DFT results

NbPt2 (space group Immm, orthorhombic); rev-vdW-DF2; near-Fermi-level density of states (DOS, window half-width ≈ 0.2 eV): 0.555 states/eV per atom; mean magnitude of the group velocity on the Fermi surface: 6.132 10⁵ m/s
rock-salt CdS (space group Fm-3m, cubic), biaxially strained by +1% in the (001) plane; PBEsol on HSE06 bands+SOC (remark: doubtful); isotropic average of the electron mobility at T = 300 K: 182.5 cm2/V·s; μ_n (∥ strain plane, avg., 300 K): 200.3 cm2/V·s; cross-plane electron mobility (normal to the strained plane, 300 K): 146.9 cm2/V·s; direction-averaged hole drift mobility at 300 K: 26.88 cm2/V·s; average hole mobility in the strained plane at 300 K: 19.76 cm2/V·s; hole mobility perpendicular to the strained plane at 300 K: 41.11 cm2/V·s; vs lab value: unstrained CdS (P63mc): electron mobility = 300 cm²/(V s) (298 K); unstrained CdS (wurtzite, P63mc): hole mobility = 50 cm²/(V s) (300 K)
ordered Sn0.5Ge0.5 (space group Cm, monoclinic); PBEsol (remark: doubtful: it relaxed to a cell whose proportions differ from the given one's by over 8%); near-Fermi-level density of states (DOS, window half-width ≈ 0.4 eV): 0.065 states/eV per atom
Ba2SrSc (space group P4mm); PET-MAD-S 1.6 (machine-learned potential) (remark: without LO-TO splitting); top zone-centre optical mode: 145 cm-1
ordered YGa0.5Al0.5 (space group P4/mmm, tetragonal); r2SCAN; near-Fermi-level density of states (DOS, window half-width ≈ 0.2 eV): 0.359 states/eV per atom; mean magnitude of the group velocity on the Fermi surface: 5.452 10⁵ m/s; direction-averaged Drude plasma frequency: 4.070 eV; Drude plasma frequency for light polarized in the basal plane: 4.078 eV; unscreened plasma frequency along c: 4.054 eV; ⟨ρλ⟩ (orientational average): 20.60 10⁻¹⁶ Ω m²
TaPd2Cu (space group I4/mmm, tetragonal); optB88-vdW; near-Fermi-level density of states (DOS, window half-width ≈ 0.2 eV): 0.573 states/eV per atom; mean magnitude of the group velocity on the Fermi surface: 2.649 10⁵ m/s
AlSb (space group P42/mnm, tetragonal); HSE06; calculated smallest valence-to-conduction band gap at the same k-point: 1.565 eV; vs lab value: AlSb (phase not stated): smallest direct gap = 2.3 eV (298 K, at zone centre)
Sr2CaPbTe4 (space group P2/m, monoclinic), +0.5% axial strain in the [001] direction; MACE-MPA-0 (machine-learned potential) (remark: without LO-TO splitting); top zone-centre optical mode: 162 cm-1